First-principles data

crystal  case  functional  remark  result
amorphous Al2O3 with 7.2×10¹⁴ OH/cm²  reaction [C5H7O2]* + MoO2Cl2 → Cl* + [C5H7O2]MoO2Cl* at a full inhibitor layer of acetylacetone (enol) (bound by Hacac + OH* → C5H7O2* + H2O; 3.6 per nm²), less one molecule per cell,, 1.11 nm² periodic slab, gas held at 10 Pa  transition-state theory on HSE06-D3(BJ)//r²SCAN+rVV10  not checked against measurements; a surface atom is drawn up, over an unknown barrier; from a constrained structure, not a true saddle; one patch of a glass that a learned potential made; the product can fall back, so it assumes a further step that takes 1 s; the slab has a lower form; the top may be a constrained point on the way into the layer; with estimated vibrations  log10 of the site-normalized net reaction rate in s⁻¹ at 550 °C, with competing channels neglected -12.7
β-Si3N4(0001) (surface groups per nm²: 6.0 Si-H, 6.0 NH)  reaction Si-H* + MoCl5 → Si-MoCl4* + HCl, 1.50 nm² periodic slab, gas held at 10 Pa  transition-state theory on optB88-vdW//r²SCAN+rVV10  r2SCAN+rVV10 missed its lab check on sticking probabilities; an approximate top, which may be no true saddle; includes a rearrangement of the surface; the adsorbed molecule has a nearly broken bond  log10 of the site-normalized net reaction rate in s⁻¹ at 150 °C, with competing channels neglected -6.6; log10 of the site-normalized net reaction rate in s⁻¹ at 250 °C, with competing channels neglected -5.5; log10 of the site-normalized net reaction rate in s⁻¹ at 350 °C, with competing channels neglected -4.7; log10 of the site-normalized net reaction rate in s⁻¹ at 450 °C, with competing channels neglected -4.0
amorphous SiO2 with 4.1×10¹⁴ OH/cm²  reaction O-H* + Al(iBu)3 → O-Al(iBu)2* + isobutane (Al(iBu)3 = triisobutylaluminium) at a full inhibitor layer of (dimethylamino)trimethylsilane (bound by SiMe3(NMe2) + H* → SiC3H9* + C2H7N; 2.8 per nm²), 1.45 nm² periodic slab, gas held at 10 Pa  transition-state theory on ωB97M-V//r²SCAN+rVV10  not checked against measurements; one patch of a glass that a learned potential made; the slab has a lower form; with estimated vibrations  log10 of the site-normalized net reaction rate in s⁻¹ at 150 °C, with competing channels neglected -13.7; log10 of the site-normalized net reaction rate in s⁻¹ at 250 °C, with competing channels neglected -11.8; log10 of the site-normalized net reaction rate in s⁻¹ at 350 °C, with competing channels neglected -10.5
bare cobalt(0001)  reaction Co(CO)3(NO) → Co(CO)2(NO)* + CO*, 0.84 nm² periodic slab, gas held at 10 Pa  transition-state theory on r²SCAN+rVV10  this method missed its lab check on sticking probabilities; the product can fall back, so it assumes a further step that takes 1 s  log10 of the site-normalized net reaction rate in s⁻¹ at 150 °C, with competing channels neglected 2.7; log10 of the site-normalized net reaction rate in s⁻¹ at 250 °C, with competing channels neglected 2.3; log10 of the site-normalized net reaction rate in s⁻¹ at 350 °C, with competing channels neglected 2.0; log10 of the site-normalized net reaction rate in s⁻¹ at 450 °C, with competing channels neglected 1.7
bare tungsten(110)  reaction Hf(MeCp)2Me(OMe) → C14H19HfO* + H* (by C-H scission; Hf(MeCp)2Me(OMe) = methoxo(methyl)bis(methylcyclopentadienyl)hafnium) at a full inhibitor layer of butanethiol (bound by BuSH → C4H9S* + ½ H2; 6.1 per nm²), 1.48 nm² periodic slab, gas held at 10 Pa  transition-state theory on r²SCAN+rVV10  not checked against measurements; from a constrained structure, not a true saddle; the final products' energy is unknown; with estimated vibrations  log10 of the site-normalized net reaction rate in s⁻¹ at 150 °C, with competing channels neglected -83.3; log10 of the site-normalized net reaction rate in s⁻¹ at 250 °C, with competing channels neglected -68.2; log10 of the site-normalized net reaction rate in s⁻¹ at 350 °C, with competing channels neglected -57.9
amorphous WO3 slab with a surface OH density of 4.1 per nm², modeling the native oxide on tungsten  reaction C5H13O3Si* + H2O → C5H14O3Si + OH* at a full inhibitor layer of trimethoxy(propyl)silane (bound by Si(nPr)(OMe)3 + H* → SiC5H13O2* + CH4O; 2.0 per nm²), 1.46 nm² periodic slab, gas held at 10 Pa  transition-state theory on rev-vdW-DF2//r²SCAN+rVV10  r2SCAN+rVV10 missed its lab check on layers' densities and losses; a higher saddle may lie on the way; one patch of a glass that a learned potential made; with estimated vibrations  log10 of the site-normalized net reaction rate in s⁻¹ at 150 °C, with competing channels neglected -12.8; log10 of the site-normalized net reaction rate in s⁻¹ at 250 °C, with competing channels neglected -10.3; log10 of the site-normalized net reaction rate in s⁻¹ at 350 °C, with competing channels neglected -8.6; log10 of the site-normalized net reaction rate in s⁻¹ at 450 °C, with competing channels neglected -7.3
bare copper(111)  reaction SiH2(NEt2)2 → C8H21N2Si* + H* (by C-H scission; SiH2(NEt2)2 = bis(diethylamino)silane) at a full inhibitor layer of butanethiol (bound by BuSH → C4H9S* + ½ H2; 6.1 per nm²), 1.48 nm² periodic slab, gas held at 10 Pa  transition-state theory on optB88-vdW//r²SCAN+rVV10  not checked against measurements; a surface atom is drawn up, over an unknown barrier; from a constrained structure, not a true saddle; the final products' energy is unknown; with estimated vibrations  log10 of the site-normalized net reaction rate in s⁻¹ at 150 °C, with competing channels neglected -31.8; log10 of the site-normalized net reaction rate in s⁻¹ at 250 °C, with competing channels neglected -26.2; log10 of the site-normalized net reaction rate in s⁻¹ at 350 °C, with competing channels neglected -22.4
disordered RuO2 layer on Ru(0001), with 3.8 OH per nm² (a model of ruthenium's native oxide)  reaction [C5H7O2]* + Ru(tmm)(CO)3 → [C5H7O2]Ru(tmm)(CO)2* + CO (Ru(tmm)(CO)3 = tricarbonyl(trimethylenemethane)ruthenium) at a full inhibitor layer of acetylacetone (enol) (bound by Hacac + OH* → C5H7O2* + H2O; 2.5 per nm²), less one molecule per cell,, 1.57 nm² periodic slab, gas held at 10 Pa  transition-state theory on rev-vdW-DF2//r²SCAN+rVV10  not checked against measurements; a structure isn't fully relaxed; an upper limit; from a constrained structure, not a true saddle; its electronic state is in doubt; one patch of a glass that a learned potential made; the final products' energy is unknown; the true top may be higher; with estimated vibrations  log10 of the site-normalized net reaction rate in s⁻¹ at 150 °C, with competing channels neglected -24.8; log10 of the site-normalized net reaction rate in s⁻¹ at 250 °C, with competing channels neglected -20.3; log10 of the site-normalized net reaction rate in s⁻¹ at 350 °C, with competing channels neglected -17.2
TiN(100) (clean surface)  reaction C2H5O* → C2H4 + O* + H* at a full inhibitor layer of ethanol (bound by EtOH → C2H5O* + ½ H2; 6.7 per nm²), surface cell area 1.78 nm²  transition-state theory on r²SCAN+rVV10  this method missed its lab check on layers' densities and losses; with estimated vibrations  log10 of the site-normalized net reaction rate in s⁻¹ at 150 °C, with competing channels neglected -11.7; log10 of the site-normalized net reaction rate in s⁻¹ at 250 °C, with competing channels neglected -7.0; log10 of the site-normalized net reaction rate in s⁻¹ at 350 °C, with competing channels neglected -3.8; log10 of the site-normalized net reaction rate in s⁻¹ at 450 °C, with competing channels neglected -1.5
OH-covered wurtzite CoO(0001) (5.7 bridging OH/nm²) as a model for the native oxide on Co  reaction MoCl5 → MoCl4* + Cl* at a full inhibitor layer of butanethiol (bound by BuSH + OH* → C4H9S* + H2O; 5.7 per nm²), 1.40 nm² periodic slab, gas held at 10 Pa  transition-state theory on rev-vdW-DF2//r²SCAN+rVV10  not checked against measurements; a higher saddle may lie on the way; a surface atom is drawn up, over an unknown barrier; from a constrained structure, not a true saddle; its electronic state is in doubt; other bonds change too; the inhibitors move aside, over an unknown barrier; the product can fall back, so it assumes a further step that takes 1 s; the top is only an upper limit; the top may be a constrained point on the way into the layer; this method nearly closes the oxide's gap; with estimated vibrations  log10 of the site-normalized net reaction rate in s⁻¹ at 250 °C, with competing channels neglected -15.6; log10 of the site-normalized net reaction rate in s⁻¹ at 550 °C, with competing channels neglected -11.3
Ge(100)-(2×1), with one H on each dimer atom  reaction Ru(tmm)(CO)3 → Ru(tmm)(CO)2* + CO (Ru(tmm)(CO)3 = tricarbonyl(trimethylenemethane)ruthenium), 1.28 nm² cell, gas at 10 Pa  transition-state theory on ωB97M-V//r²SCAN+rVV10  r2SCAN+rVV10 missed its lab check on sticking probabilities; with estimated vibrations  log10 of the site-normalized net reaction rate in s⁻¹ at 150 °C, with competing channels neglected -12.4; log10 of the site-normalized net reaction rate in s⁻¹ at 250 °C, with competing channels neglected -9.9; log10 of the site-normalized net reaction rate in s⁻¹ at 350 °C, with competing channels neglected -8.2; log10 of the site-normalized net reaction rate in s⁻¹ at 450 °C, with competing channels neglected -6.9
aminated monoclinic HfO2(001), with 3.8 bridging NH2 and 3.8 bridging OH per nm²  reaction MoCl5 → MoCl4* + Cl*, 1.06 nm² cell, gas at 10 Pa  transition-state theory on HSE06-D3(BJ)//r²SCAN+rVV10  r2SCAN+rVV10 missed its lab check on sticking probabilities; a higher saddle may lie on the way; an unconfirmed saddle; the adsorbed molecule has a nearly broken bond; the product can fall back, so it assumes a further step that takes 1 s; the saddle may be that of another motion; the slab has a lower form; with estimated vibrations  log10 of the site-normalized net reaction rate in s⁻¹ at 150 °C, with competing channels neglected 0.8; log10 of the site-normalized net reaction rate in s⁻¹ at 250 °C, with competing channels neglected 0.8; log10 of the site-normalized net reaction rate in s⁻¹ at 350 °C, with competing channels neglected 0.8; log10 of the site-normalized net reaction rate in s⁻¹ at 450 °C, with competing channels neglected 0.4